Computed values

r²SCAN+rVV10 predicts that the reaction Ru(PhEt)(Et-chd) → Ru(PhEt)* + Et-chd* (Ru(PhEt)(Et-chd) = (1-ethyl-1,4-cyclohexadiene)(ethylbenzene)ruthenium) at a full inhibitor layer of butylphosphonic acid (bound by BuPO3H2 → PC4H10O3* + ½ H2; 5.6 per nm²) on bare TiN(100) slab (slab cell with a surface area of 1.78 nm²) (remark: not checked against measurements; a structure isn't fully relaxed; a surface atom is drawn up, over an unknown barrier; from a constrained structure, not a true saddle; its electronic state is in doubt) has a transition-state energy (relative to the separated reactants) of 10.34 eV, an activation barrier (from the adsorbed state) of 10.86 eV and a shift of the transition-state energy by the inhibitor (inhibited less uninhibited surface, each at its best site) of 10.23 eV. HSE06-D3(BJ)//r²SCAN+rVV10 predicts that the reaction Ru(EtCp)2 → Ru(EtCp)* + EtCp* (Ru(EtCp)2 = bis(ethylcyclopentadienyl)ruthenium) on clean a-Al2O3 surface (slab cell with a surface area of 1.11 nm²) (remark: r2SCAN+rVV10 missed its lab check on barriers; one patch of a glass that a learned potential made; the saddle covers only part of the step) has a transition-state energy (relative to the separated reactants) of 0.52 eV. RPBE//r²SCAN+rVV10 predicts that the reaction MoOF4 → MoF4* + O* on bare tungsten(110) (slab cell with a surface area of 1.13 nm²) (remark: r2SCAN+rVV10 missed its lab check on barriers; a higher saddle may lie on the way) has a transition-state energy (relative to the separated reactants) of -1.98 eV and a largest barrier from a minimum on the path itself of 0.08 eV. ωB97M-V//r²SCAN+rVV10 gives the reaction [C2H3O2]* + HfCl4 → Cl* + [C2H3O2]HfCl3 at a full inhibitor layer of acetic acid (bound by AcOH + OH* → C2H3O2* + H2O; 0.7 per nm²) on methylated a-SiO2 (SiOCH model) with 2.8 Si-CH3 and 1.4 OH per nm² (slab cell with a surface area of 1.45 nm²) (remark: not checked against measurements; one patch of a glass that a learned potential made; the slab may have a lower form) a transition-state energy (relative to the separated reactants) of 0.17 eV, an activation barrier (from the adsorbed state) of 1.23 eV, a reaction energy (from the separated reactants to the adsorbed products) of -0.57 eV and a reaction energy (from the separated reactants to the separated products) of 0.05 eV. r²SCAN+rVV10 predicts that the reaction [C2H3O2]* + RuCp2 → C5H5* + [C2H3O2]Ru(C5H5) (RuCp2 = bis(cyclopentadienyl)ruthenium) at a full inhibitor layer of acetic acid (bound by AcOH + NH2* → C2H3O2* + NH3; 4.3 per nm²) on amorphous Si3N4 with 4.3 NH2 and 4.3 NH per nm² (1.16 nm² cell) (remark: not checked against measurements; from a constrained structure, not a true saddle; its edge-sharing tetrahedra may be unusually reactive; one patch of a glass that a learned potential made; the slab has a lower form) has a transition-state energy (relative to the separated reactants) of 4.09 eV and an activation barrier (from the adsorbed state) of 4.86 eV. r²SCAN+rVV10 gives the reaction P-O + H2O → P-OH + H-O of one molecule with one P-O bond in Si32P4O74 supercell representing PSG with Si/P = 8 (single site picked for low TS energy, d(P–O) = 1.56 Å, attacked P coordination 4 O, leaving O coordination 1 P + 1 Si, ∠P–O–Si = 153°) (remark: barely checked against measurements; the glass is a bond-switching model; other bonds change too; probably about 0.2 eV too low, to judge by coupled cluster on molecules; the highest of 2 saddles; the H passes by way of another atom; a higher saddle may lie on the way) a transition-state energy (relative to the free gas and the empty glass) of 0.78 eV and an activation barrier (from the molecule's lowest state beside the bond) of 1.36 eV. HSE06-D3(BJ)//r²SCAN+rVV10 gives the reaction PH3(g) → PH2* + H* (dissociative adsorption) at the two atoms of one dimer (bare Ge and bare Ge) on clean Si0.5Ge0.5(001)-(2×1) strained to Si (−2.0%) (lateral cell area of 2.36 nm²) (remark: r2SCAN+rVV10 missed its lab check on barriers; one random arrangement of the alloy) a transition-state energy (relative to the separated reactants) of -0.11 eV and a reverse barrier of 1.50 eV. r²SCAN on r²SCAN+rVV10 geometries predicts that the reaction B-N + HF → B-F + H-N of one molecule with one B-N bond in amorphous SiBCN with 8 at.% H (Si28B24N54C8H10 model) (at one 1.44 Å bond picked for a low transition state, with the attacked B bonded to 3 N, and the leaving N to 1 H, 1 B and 1 Si at angles of 116° and 118° to the bond) (remark: barely checked against measurements; the glass is a bond-switching model; this glass's gap and easiest reactions may be those of defects; probably about 0.2 eV too low, to judge by coupled cluster on molecules; the highest of 2 saddles; the attacked bond doesn't fully break) has a transition-state energy (relative to the free gas and the empty glass) of -0.02 eV and an activation barrier (from the molecule's lowest state beside the bond) of 0.52 eV. optB88-vdW//r²SCAN+rVV10 predicts that the reaction [C4H9S]* + Hf(NMe2)4 → NMe2* + [C4H9S]Hf(NMe2)3 (Hf(NMe2)4 = tetrakis(dimethylamido)hafnium) at a full inhibitor layer of butanethiol (bound by BuSH → C4H9S* + ½ H2; 6.1 per nm²) on bare cobalt(0001) (slab cell with a surface area of 1.47 nm²) (remark: not checked against measurements; a surface atom is drawn up, over an unknown barrier; an inhibitor lifts off the surface, over an unknown barrier; from a constrained structure, not a true saddle) has a transition-state energy (relative to the separated reactants) of 3.69 eV and an activation barrier (from the adsorbed state) of 4.39 eV. rev-vdW-DF2//r²SCAN+rVV10 predicts that the reaction AlMe2(OiPr) → AlMe(OiPr)* + Me* (AlMe2(OiPr) = isopropoxodimethylaluminium) at a full inhibitor layer of butanethiol (bound by BuSH → C4H9S* + ½ H2; 6.1 per nm²) on bare copper(111) (slab cell with a surface area of 1.48 nm²) (remark: not checked against measurements; from a constrained structure, not a true saddle; the inhibitors move aside, over an unknown barrier) has a transition-state energy (relative to the separated reactants) of 4.50 eV, an activation barrier (from the adsorbed state) of 4.85 eV and a shift of the transition-state energy by the inhibitor (inhibited less uninhibited surface, each at its best site) of 5.24 eV. optB88-vdW//r²SCAN+rVV10 gives the reaction Ta(NMe2)5 → Ta(NMe2)4* + NMe2* (Ta(NMe2)5 = pentakis(dimethylamido)tantalum) at a full inhibitor layer of butanethiol (bound by BuSH → C4H9S* + ½ H2; 5.7 per nm²), less one molecule per cell, on bare ruthenium(0001) (slab cell with a surface area of 1.57 nm²) (remark: not checked against measurements; from a constrained structure, not a true saddle) a transition-state energy (relative to the separated reactants) of 5.36 eV, an activation barrier (from the adsorbed state) of 6.33 eV and a shift of the transition-state energy by the inhibitor (inhibited less uninhibited surface, each at its best site) of 6.91 eV. rev-vdW-DF2//r²SCAN+rVV10 gives the reaction O-H* + MoO2Cl2 → O-MoO2Cl* + HCl at a full inhibitor layer of bis(dimethylamino)dimethylsilane (bound by SiMe2(NMe2)2 + 2 H* → SiC4H13N* + C2H7N; 2.0 per nm²), less one molecule per cell, on amorphous WO3 with an OH density of 4.1 nm⁻², as a model of native W oxide (slab cell with a surface area of 1.46 nm²) (remark: not checked against measurements; from a constrained structure, not a true saddle; one patch of a glass that a learned potential made) a transition-state energy (relative to the separated reactants) of -0.67 eV, an activation barrier (from the adsorbed state) of 0.47 eV and a shift of the transition-state energy by the inhibitor (inhibited less uninhibited surface, each at its best site) of -0.56 eV. r²SCAN+rVV10 gives the reaction [C4H9S]* + Hf(MeCp)2Me(OMe) → Me* + [C4H9S]Hf(MeCp)2(OMe) (Hf(MeCp)2Me(OMe) = methoxo(methyl)bis(methylcyclopentadienyl)hafnium) at a full inhibitor layer of butanethiol (bound by BuSH + OH* → C4H9S* + H2O; 3.3 per nm²), less one molecule per cell, on a-HfO2 slab with 6.7 surface OH per nm² (slab cell with a surface area of 1.19 nm²) (remark: not checked against measurements; one patch of a glass that a learned potential made) a transition-state energy (relative to the separated reactants) of 0.49 eV, an activation barrier (from the adsorbed state) of 1.39 eV, a reaction energy (from the separated reactants to the adsorbed products) of 0.47 eV and a reaction energy (from the separated reactants to the separated products) of 1.57 eV. rev-vdW-DF2//r²SCAN+rVV10 gives the reaction O-H* + Ru(tmm)(CO)3 → O-Ru(CO)3(tmm·H)* (Ru(tmm)(CO)3 = tricarbonyl(trimethylenemethane)ruthenium) at a full inhibitor layer of butylphosphonic acid (bound by BuPO3H2 + OH* → PC4H10O3* + H2O; 5.6 per nm²), less one molecule per cell, on Cu2O(100) slab with 5.6 bridge-bonded OH per nm² (native Cu oxide model) (slab cell with a surface area of 1.43 nm²) (remark: not checked against measurements; from a constrained structure, not a true saddle; the reference layer relaxed to a lower form) a transition-state energy (relative to the separated reactants) of 4.93 eV, an activation barrier (from the adsorbed state) of 5.47 eV and a shift of the transition-state energy by the inhibitor (inhibited less uninhibited surface, each at its best site) of 4.54 eV. r²SCAN on r²SCAN+rVV10 geometries predicts that the reaction Si-H + HF → Si-F + H2 of one molecule with one Si-H bond in a-Si:H supercell of composition H12Si108 (hydrogen atomic fraction 10%) (at one representative 1.5 Å bond, attacked Si with bond lengths Si–H 1.50 Å and Si–Si 2.35, 2.36 and 2.36 Å, leaving H bonded to 1 Si) (remark: barely checked against measurements; a learned potential made the glass; some cells of the glass have a lower form; probably about 0.2 eV too low, to judge by coupled cluster on molecules) has a transition-state energy (relative to the free gas and the empty glass) of 1.49 eV. rev-vdW-DF2 on r²SCAN+rVV10 geometries gives the reaction Si-C + HF → Si-F + H-C of one molecule with one Si-C bond in carbon-bridged OSG (SiCOH) with bridging CH2:O = 1:3 (model Si32C16O48H32) (one site picked for a low-lying TS, d(Si–C) = 1.85 Å, attacked Si bound to 2 O + 2 C, leaving C to 2 H + 2 Si, ∠Si–C–X = 107°, 108°, 120°) (remark: barely checked against measurements; the glass is a bond-switching model; probably about 0.2 eV too low, to judge by coupled cluster on molecules) a transition-state energy (relative to the free gas and the empty glass) of 1.13 eV and an activation barrier (from the molecule's lowest state beside the bond) of 1.59 eV. HSE06-D3(BJ)//r²SCAN+rVV10 gives the reaction O-H* + Ru(EtCp)2 → O-Ru(EtCp)* + EtCpH (Ru(EtCp)2 = bis(ethylcyclopentadienyl)ruthenium) at a full inhibitor layer of aniline (bound by aniline + OH* → C6H6N* + H2O; 3.6 per nm²), less one molecule per cell, on wurtzite-structure (B4) CoO(0001) with 5.7 bridging OH per nm², standing in for the native oxide of cobalt (slab cell with a surface area of 1.40 nm²) (remark: not checked against measurements; the reference layer relaxed to a lower form) a transition-state energy (relative to the separated reactants) of 2.62 eV, an activation barrier (from the adsorbed state) of 3.73 eV, a shift of the transition-state energy by the inhibitor (inhibited less uninhibited surface, each at its best site) of 1.44 eV, a reaction energy (from the separated reactants to the adsorbed products) of 1.61 eV and a reaction energy (from the separated reactants to the separated products) of 1.89 eV. r²SCAN+rVV10 predicts that the reaction Si-O + NH3 → Si-NH2 + H-O of one molecule with one Si-O bond in organosilicate glass (SiCOH) with CH3/Si = 2/3 (Si27C18O45H54 model) (lowest among the bonds of this kind examined) (remark: barely checked against measurements; the glass is a bond-switching model; probably about 0.2 eV too low, to judge by coupled cluster on molecules) has a transition-state energy (relative to the free gas and the empty glass) of 0.93 eV. optB88-vdW//r²SCAN+rVV10 gives the reaction Si-H* + Ru(EtCp)2 → Si-Ru(EtCp)* + EtCpH (Ru(EtCp)2 = bis(ethylcyclopentadienyl)ruthenium) on H/4H-SiC(0001) (one H on every first-layer Si) (slab cell with a surface area of 0.98 nm²) (remark: r2SCAN+rVV10 missed its lab check on barriers; a lower path may exist; on the hexagonally stacked one of this polytype's two terraces; the saddle covers only part of the step; the saddle may be that of another motion) a transition-state energy (relative to the separated reactants) of 2.34 eV. rev-vdW-DF2//r²SCAN+rVV10 gives the reaction MoO2Cl2 → MoO2Cl* + Cl* at a full inhibitor layer of 3-hexyne (bound by hexyne → C6H9* + ½ H2; 3.3 per nm²) on bare molybdenum(110) (slab cell with a surface area of 1.54 nm²) (remark: not checked against measurements; the top may be a constrained point on the way into the layer) a transition-state energy (relative to the separated reactants) of 0.16 eV. optB88-vdW//r²SCAN+rVV10 predicts that the reaction O-H* + MoCl5 → O-MoCl4* + HCl at a full inhibitor layer of (dimethylamino)trimethylsilane (bound by SiMe3(NMe2) + H* → SiC3H9* + C2H7N; 3.9 per nm²) on a-Ta2O5 slab with 4.7 surface OH per nm² (slab cell with a surface area of 1.27 nm²) (remark: not checked against measurements; a surface atom is drawn up, over an unknown barrier; from a constrained structure, not a true saddle; one patch of a glass that a learned potential made; the slab has a lower form) has a transition-state energy (relative to the separated reactants) of 3.46 eV, an activation barrier (from the adsorbed state) of 4.16 eV and a shift of the transition-state energy by the inhibitor (inhibited less uninhibited surface, each at its best site) of 5.56 eV. r²SCAN+rVV10 predicts that the reaction Hf(NMe2)4 → Hf(NMe2)3* + NMe2* (Hf(NMe2)4 = tetrakis(dimethylamido)hafnium) at a full inhibitor layer of bis(dimethylamino)dimethylsilane (bound by SiMe2(NMe2)2 → SiC4H12N* + C2H6N*; 1.3 per nm²) on clean (001) surface of C54-TiSi2 (slab cell with a surface area of 1.57 nm²) (remark: not checked against measurements; the inhibitors move aside, over an unknown barrier; the slab has a lower form) has a transition-state energy (relative to the separated reactants) of 2.43 eV, an activation barrier (from the adsorbed state) of 3.12 eV and a shift of the transition-state energy by the inhibitor (inhibited less uninhibited surface, each at its best site) of 5.25 eV. r²SCAN on r²SCAN+rVV10 geometries gives the reaction Ge-S + HF → Ge-F + H-S of one molecule with one Ge-S bond in GeS2 glass (single typical site: bond length 2.26 Å, Ge under attack with 4 S neighbors, departing S with 2 Ge neighbors and a bond angle of 82°) (remark: barely checked against measurements; a learned potential made the glass; probably about 0.2 eV too low, to judge by coupled cluster on molecules) a transition-state energy (relative to the free gas and the empty glass) of 1.14 eV and an activation barrier (from the molecule's lowest state beside the bond) of 0.99 eV.